Calculated properties

SrInAlGe₂ (space group P3m1, trigonal) / PET-OMAD-S (machine-learned potential) (remark: without LO-TO splitting) / highest zone-center phonon 254 cm⁻¹
MgScTiCSn (space group Pmmm, orthorhombic), under uniaxial strain of +2.25% in the [010] direction, other dimensions fixed / HSE06 (remark: without LO-TO splitting) / highest zone-center phonon 588 cm⁻¹
Na₂BiInTe₄ (space group P2/m, monoclinic) / r²SCAN (remark: without LO-TO splitting) / highest zone-center phonon 156 cm⁻¹
FeSnF6 (space group R-3) / r²SCAN (remark: doubtful: the run may have ended in a false, metastable or unconverged electronic or spin state; without LO-TO splitting) / highest zone-center phonon 559 cm⁻¹